Formula; Symmetry; Functional; Remark; E_mix (ref. InGaO3 and ScGaO3, both Cm) [meV atom⁻¹]
Ga2InO6Sc; Cm, no. 8; RPBE; doubtful: it includes the strain energy of another functional's geometry; 4.523